First-principles data

AsNbO4 (P-1, #2), neutral Nb interstitial (Nb_i), 36-atom cell by HSE06+D3(BJ) → computed energy separation between the highest filled and lowest empty states 1.724 eV, net spin magnetisation per cell 1 μB, largest local spin magnetic moment μ_spin 0.571 μB
S2SeTeW2 (P3m1, #156), neutral S vacancy (V_S) (site 1 of 4), 36-atom cell by rVV10 → computed energy separation between the highest filled and lowest empty states 0.000 eV
Al2O4Sn (Ama2, #40), neutral Sn vacancy (V_Sn), 42-atom cell by DD-PBE0 → computed energy separation between the highest filled and lowest empty states 2.994 eV
AlGa6InN8 (P3m1, #156), neutral N vacancy (V_N) (site 7 of 8), 48-atom cell by B1WC → computed energy separation between the highest filled and lowest empty states 0.000 eV
AgBiCu2F8 (I-4, #82), neutral Cu vacancy (V_Cu) (site 1 of 2), 24-atom cell by HSEsol → computed energy separation between the highest filled and lowest empty states 2.342 eV, net spin magnetisation per cell 3 μB, largest local spin magnetic moment μ_spin 0.824 μB
In7As5Sb2 (I-4m2), Pb substituting for In (site 4 of 4), 1 in 14 by PBEsol → computed energy separation between the highest filled and lowest empty states 0.000 eV
HfSe (I4_1md, #109), Pb on the Hf site (Pb_Hf), 1 in 18 by HSE06 → computed energy separation between the highest filled and lowest empty states 0.000 eV
Ge8Se7Sn (P1, #1), close pair by HSE06 → computed energy separation between the highest filled and lowest empty states 0.000 eV
Cl6TiV (C2/m, #12), Zr on the vanadium site (Zr_V), 1 in 4 by rVV10 → computed energy separation between the highest filled and lowest empty states 0.082 eV
HfPdSi (Pnma, #62), Ni on the Pd site (Ni_Pd), 12.5% Ni by r²SCAN → computed energy separation between the highest filled and lowest empty states 0.000 eV
SnGe7 (P-4m2), neutral Sn vacancy, 32-atom cell by HSE06 → computed energy separation between the highest filled and lowest empty states 0.000 eV
AsGa4NP2 (Pm, #6), C on the N site (C_N), 1 in 4 by LDA → computed energy separation between the highest filled and lowest empty states 0.000 eV
Cd2OS (P3m1, #156), N on the O site (N_O), 25% N by SG4 → computed energy separation between the highest filled and lowest empty states 0.000 eV
Pt3S4Se4Sn (Cm, #8), neutral S on the Pt site (S_Pt) (next to 3 S and 3 Se), 36-atom cell by LDA → computed energy separation between the highest filled and lowest empty states 0.159 eV
Cu2GeS2Se2Zn (Fmm2, #42) by PBEsol → computed energy separation between the highest filled and lowest empty states 0.043 eV
As5Ga2In6Sb3 (Pm, #6), Te on the Sb site (Te_Sb) (next to 1 Ga and 3 In), 1 in 6 by SG4 → computed energy separation between the highest filled and lowest empty states 0.000 eV